Calculated properties

glassy InGaZnO4, O atom (bonded to 1 In, 1 Ga and 1 Zn; 3.26 Å from the defect) at interstitial H (charge +1; as a hydroxyl; nearest metals Zn at 2.3 Å, Zn at 2.5 Å, In at 2.5 Å, In at 2.6 Å and In at 2.8 Å)
functional: LAK on r2SCAN geometries
remark: such values missed their lab check; a learned potential made the glass
quadrupole coupling C_Q of ¹⁷O: 4.42 MHz